| crystal | symmetry | theory | inverse screening length μ [Å⁻¹] |
|---|---|---|---|
| Ge3O16Ti3Zn4 | P-1 | a fit to the RPA's screening (on r²SCAN's bands) | 1.42 |